According to HSE12s, trigonal Cd<sub>5</sub>MgSe<sub>4</sub>Te<sub>2</sub> (space group No. 156) has a calculated maximum gap around the Fermi energy of 1.135 eV and a calculated E<sub>LUMO</sub> − E<sub>HOMO</sub> of 1.135 eV.
At the HSE level, neutral V<sub>O</sub> in SOD-zinc monoxide (Zn-rich environment, 24 atoms per supercell) (remark: doubtful: it includes the strain energy of another functional's geometry) shows a ΔE<sub>f</sub> of 0.99 eV.
According to PBEsol+SOC, cubic Bi<sub>4</sub>U<sub>3</sub>Y (space group No. 221) has a density of states within about 0.4 eV of the Fermi energy of 2.190 states/eV per atom, a largest local magnetic moment (spin contribution) of 2.049 Bohr magnetons, a maximum absolute m<sub>orb</sub> over all atomic sites of 3.562 Bohr magnetons and an energy relative to the composition-weighted average of UBi and YBi in their Fm-3m forms of 2.353 meV/atom.
According to rev-vdW-DF2, the (001) surface of Rh2Pt (space group I4/mmm) (11.5 Å film) has a density of states within about 0.2 eV of the Fermi energy of 1.825 states/eV per atom.